Calculated properties

Q: What does DFT-LDA give for few-layer WS2 (N = 3) in the AbA CaC AbA configuration (stacking listed bottom to top, anions in uppercase, under an out-of-plane electric field D/ε0, positive pointing up, fixed atomic positions, step = top minus bottom vacuum potential, excluding the drop of the applied field itself) (remark: not checked against measurements)?
A: The Δφ (D/ε0 = 2 V/nm) is 3106.2 mV.

Q: What does DFT-LDA give for a 3-layer MoSe2 slab with the stacking sequence AbA BcB AbA (stacking listed bottom to top, anions in uppercase, under an out-of-plane electric field D/ε0, positive pointing up, fixed atomic positions, step = top minus bottom vacuum potential, excluding the drop of the applied field itself) (remark: not checked against measurements)?
A: The Δφ (D/ε0 = 2 V/nm) is 3385.7 mV.

Task: estimate the r²SCAN+rVV10 result for a 3-layer stack of BN in Ab Bc Ca stacking (stacking listed bottom to top, anions in uppercase, under an out-of-plane electric field D/ε0, positive pointing up, fixed atomic positions, step = top minus bottom vacuum potential, excluding the drop of the applied field itself) (remark: not checked against measurements).
Answer: Δφ (D/ε0 = 2 V/nm) 1472.8 mV